Calculated properties

* gas-phase ion-pair formation e⁻ + ZnCpCl → ZnCl⁻ + Cp⁺ + e⁻: CCSD(T)//ωB97X-D3(BJ) (remark: not checked against measurements) thermochemical threshold energy at 0 K 9.48 eV
* c-In₂O₃, point defect Ca_In, C2-symmetric In site, charge +1, no free-carrier scattering, 1e20 defects/cm³: r2SCAN + T-matrix and Boltzmann transport (remark: this method missed its lab check on dopants that give free carriers; the defect's scattering is probably a little low) lattice thermal conductivity at 200 K 16.9 W/(m K), lattice thermal conductivity at 400 K 8.37 W/(m K), lattice thermal conductivity at 600 K 5.80 W/(m K)
* amorphous In-Ga-Zn oxide (In:Ga:Zn = 1:1:2), Ga atom (bonded to 4 O; 2.88 Å from the defect) at an O vacancy (charge +2; the missing O was bonded to 1 Ga and 3 Zn; nearest metals Zn at 2.1 Å, Zn at 2.3 Å, Ga at 2.9 Å, Zn at 2.9 Å and Zn at 3.4 Å): HSE06 on r2SCAN geometries (remark: such values missed their lab check; a learned potential made the glass) quadrupole coupling C_Q of ⁷¹Ga 31.8 MHz
* W [Im3̄m], foreign Sn atom on the (110) crystal face, unreconstructed, with the step along [1-11], on the vicinal (5 4 -1) surface with terraces 11.6 Å wide, one Sn per 8.2 Å of step, relative to Sn in place of a top-layer W atom in the terrace's middle: PBEsol (remark: not checked against measurements) site energy (in place of a step-edge W atom) -0.42 eV, site energy (attached to the step as an adatom, with the extra W atom at the bulk's energy) -0.43 eV, site energy (as an adatom on the terrace, with the extra W atom at the bulk's energy) 0.34 eV
* 4H-SiC [P6₃mc], point defect Be_C, 4H polytype, quasi-cubic (k) C site, charge -2: r2SCAN + T-matrix (remark: not checked against measurements; the defect's scattering is probably a little low; a charged defect's resonance can depend on the cell's size; the change in the bonds probably reaches beyond the atoms calculated) lowest resonant phonon-scattering frequency (sharp or broad, from the scattering phase shifts) 8.4 THz
* OH-terminated α-cristobalite SiO₂(101) bearing 4.9 single Si–OH groups per square nanometer, surface O atom (bonded to Si, and to Sb of the adsorbate; 0.4 Å below the adsorbate-free surface's top heavy atom) beside the adsorbed product of the step O-SbCl2* + Se(SiMe3)2 → O-SbCl(Se(SiMe3))* + SiMe3Cl (earlier: SbCl3 binds at O-H and loses Cl as HCl), coverage 0.61 per nm²: r2SCAN ΔSCF on r2SCAN+rVV10 geometries (remark: its lab check passed, but had no case like this; the product may have lower forms; less sure, as electrons probably drifted into a level that the hole pulls down) core-level O 1s binding energy (from the vacuum level of the adsorbate-free surface, calibrated to one measured line) 536.80 eV, core-level O 1s binding-energy shift (relative to the substrate's own line) -1.17 eV, final-state (screening) part of the O 1s shift (relative to the substrate's own line) -0.84 eV
* HfSiO4 [I41/amd], B on Si's site next to N on O's site, charge -1, spin 1/2, about Cs symmetry, nucleus: O with 1 Si at 1.62 Å and 2 Hf at 2.11 to 2.25 Å, 2.86 Å from the atom with the most spin, mean of 2 alike: r2SCAN on HSE06 geometries (remark: in a test radical the isotropic part was over 25% off the all-electron value) isotropic ¹⁷O hyperfine coupling a -2.56 MHz, axial ¹⁷O hyperfine coupling b (A∥ = a + 2b) -1.64 MHz
* reaction of [TaO(OH)₃(H₂O)₂] with C₆H₁₅NO₃ in water to give [Ta(C₆H₁₂NO₃)(OH)₂] and 4 H₂O, ligand, in any protonation state: triethanolamine: LC-ωPBE-D3(BJ)/SMD//B3LYP-D4 with no outer waters (remark: not checked against measurements, and ωB97M-V/SMD's mean absolute error on binding constants is 9.3 log units) log10 of the equilibrium constant at 25 °C 17.5
* amorphous indium-gallium oxide (1:5 In:Ga), Ga atom (bonded to 5 O at 1.85 to 2.04 Å), defect-free, quenched sample 3: HSE06 on r2SCAN geometries (remark: such values missed their lab check; a learned potential made the glass) quadrupole coupling C_Q of ⁷¹Ga 12.5 MHz
* Na₂Si₂O₅ in non-crystalline form, reaction Na-O + HF → Na-F + H-O of one molecule with one Na-O bond, at one 2.24 Å bond picked as typical, with the attacked Na bonded to 5 O, and the leaving O to 1 Si and 4 Na at angles of 96°, 99°, 101° and 170° to the bond: PBE0-D3(BJ) on r2SCAN+rVV10 geometries (remark: the same calculation in r2SCAN+rVV10 missed its lab check on reaction energies; a learned potential made the glass; other bonds change too; the search is unsure in glasses with a metal; the molecule falls apart with no barrier; the attacked bond doesn't fully break) reaction energy (from the free gas and the empty glass, negative if favourable) -0.70 eV
* adsorbed CN on the Ni-terminated δ-phase Ni₂Si(100) slab (lattice parameters b < a < c) with a preadsorbed Si coverage of 7.6 nm⁻², 1.05 nm² cell: rev-vdW-DF2 net Bader charge on the adsorbate -1.38 e, work function change on adsorption 0.14 eV, highest harmonic wavenumber of the adsorbate 1583 cm-1
* NiSi₂ [Fm3̄m], point defect Os_Si, rich limits set by the pure elements or spontaneous vacancies, ignoring other compounds: PBEsol on r2SCAN geometries (remark: not checked against measurements) solution energy (Ni-rich, Os from bulk Os) 0.07 eV, solution energy (Si-rich, Os from bulk Os) 0.75 eV
* clean Ge(001)-2×1, reaction Si2Cl6(g) → SiCl3* + SiCl3* (dissociative adsorption; the two halves go to opposite ends of two neighbouring dimers) at whichever two nearby dimer atoms give the lowest path (bare Ge and bare Ge), 2.56 nm² cell: RPBE//r2SCAN+rVV10 (remark: not checked against measurements) reaction energy (from the separated reactants to the product) -0.74 eV
* amorphous phase of In-Ga-Zn-O with 1:2:1 cation stoichiometry, O atom (bonded to 1 In and 2 Ga; 1.79 Å from the defect) at interstitial H (charge +1; as a hydroxyl; nearest metals Zn at 2.4 Å, Ga at 2.4 Å, In at 2.6 Å, In at 2.6 Å and In at 2.7 Å): r2SCAN (remark: not checked against measurements; a learned potential made the glass; without the cell's charged background, about 0.2 eV higher per unit of positive charge; with the core hole its sign may differ) initial-state O 1s binding-energy shift (relative to its element's mean in the defect-free film) 0.55 eV, initial-state O 1s binding-energy shift (relative to the same atom without the defect) 0.47 eV
* amorphous Ta₂O₅ with 4.7 OH groups/nm², Cl atom (bonded to Hf, and to Ta of the surface) of intact adsorbed HfCl4, coverage 0.79 per nm²: PBEsol ΔSCF on r2SCAN+rVV10 geometries (remark: not checked against measurements; one small patch, and a learned potential made the glass; the surface is metastable, as it has a lower form) core-level Cl 2p3/2 binding-energy shift (relative to Cl bonded to Hf in gaseous HfCl4) -2.83 eV
* fluorinated (1̄11)-oriented slab of monoclinic HfO₂ with 18.3 × 10¹⁴ fluorine atoms per cm², reaction Hf(Me2amd)* + F* + H(Me2amd)(g) → Hf(Me2amd)2* + HF(g) (Me2amd = N,N'-dimethylacetamidinate) at a top Hf atom (originally bonded to 6 F; already out on the surface, 6.3 Å from its lattice site), in a rebuilt form of the surface, 1.31 nm² cell: ωB97M-V//r2SCAN+rVV10 (remark: not checked against measurements; includes a rearrangement of the surface; the surface has many rebuilt forms, and lower ones may exist; the surface is metastable, as it has a lower form) reaction energy of the ligand's uptake -0.89 eV
* wet-etch step in which aqueous F⁻ breaks the Si-O bond of the SiO₂ cluster model Si(OSiH₃)F₂-OSiH₃, 2 further explicit waters, etchant at 1 mol/L, associative path: LC-ωPBE-D3(BJ)/SMD//B3LYP-D4 (remark: this method missed its lab check) Gibbs energy of the reactant complex relative to the separated reactants (25 °C) 39.4 kJ/mol, Gibbs energy of the first intermediate relative to the separated reactants (adduct, 25 °C) -16.9 kJ/mol, Gibbs energy of the second transition state relative to the separated reactants (Si-O forms, 25 °C) 13.2 kJ/mol, Gibbs energy of the second intermediate relative to the separated reactants (adduct, 25 °C) 9.7 kJ/mol, Gibbs energy of the third transition state relative to the separated reactants (2 H transfers, 25 °C) 42.8 kJ/mol, Gibbs energy of the third intermediate relative to the separated reactants (adduct, 25 °C) 31.4 kJ/mol
* Ni(cyclo[CCHCHCHCH])(CH2CHCH2) adsorbed on Al-terminated Ni2Al3(10-11): rev-vdW-DF2 (remark: an adsorbate's ring lies on the surface, and has nearly left its metal) net Bader charge on the adsorbate -2.87 e, work function change on adsorption (one adsorbate per 1.21 nm²) 0.05 eV, highest harmonic wavenumber of the adsorbate 3125 cm-1
* amorphous In-Ga-Zn oxide (In:Ga:Zn = 1:3:6), Zn atom (neighbours O at 1.93, 2.01 and 2.09 Å; H at 1.63 Å; nearest metal In at 3.14 Å; 1.63 Å from the defect) at an O vacancy holding one H (charge -1; as H on metal; the missing O was bonded to 4 Zn; nearest metals Zn at 1.6 Å, Zn at 1.8 Å, Zn at 1.8 Å, Zn at 2.3 Å and Zn at 3.1 Å): LAK on r2SCAN geometries (remark: such values missed their lab check; a learned potential made the glass; metals trap two of the electrons, and in HSE06 such forms are almost never as stable as charge +1) quadrupole coupling C_Q of ⁶⁷Zn -13.2 MHz, field-gradient asymmetry η 0.39
* Ru [P6₃/mmc], Mo_Ru + C_i defect complex, 96-site supercell: RPBE on rescaled r2SCAN geometries (remark: not checked against measurements; only an order of magnitude, with no vibrational entropy) log10 of the equilibrium pairing constant (the pairs' concentration over the product of the lone atoms', all per host atom, in dilute solution at 100 °C) 3.4, log10 of the equilibrium pairing constant (the pairs' concentration over the product of the lone atoms', all per host atom, in dilute solution at 400 °C) 2.3
* zircon-type ZrSiO₄, Hᵢ–F_O center, charge +1, spin 1/2, about C1 symmetry, nucleus: Si with 4 O at 1.60 to 1.73 Å, 3.11 Å from the atom with the most spin: DD-PBE0 on HSE06 geometries (remark: this charge is never the stable one) net spin on the atom (in its Voronoi cell) 0.001 electrons
* cleavage of the Sn–O bond by aqueous OH⁻ in the Sn(OH)₃-OSn(OH)₃ cluster model of SnO₂, 4 further explicit waters, etchant at 1 mol/L, hydrolysis: ωB97M-V/SMD//B3LYP-D4 (remark: this method missed its lab check; includes the metal's uptake of water; the metal may hold too few waters; forms with a further bridge, which can be much lower, were left out) electronic energy of the product complex relative to the separated reactants -216.6 kJ/mol
* amorphous gallium-zinc oxide (1:2 Ga:Zn), O atom (bonded to 1 Ga and 2 Zn; 2.92 Å from the defect) at an O vacancy holding two H (charge 0; as two H on metals; the missing O was bonded to 1 Ga and 3 Zn; nearest metals Zn at 2.0 Å, Ga at 2.2 Å, Zn at 2.3 Å, Zn at 2.3 Å and Ga at 3.3 Å): LAK on r2SCAN geometries (remark: such values missed their lab check; a learned potential made the glass) quadrupole coupling C_Q of ¹⁷O 4.06 MHz
* amorphous In-Zn oxide (In:Zn = 5:1), In atom (bonded to 5 O at 2.11 to 2.28 Å), defect-free, quenched sample 4: r2SCAN (remark: such values missed their lab check, which had only other elements; a learned potential made the glass) quadrupole coupling C_Q of ¹¹⁵In 306 MHz, field-gradient asymmetry η 0.65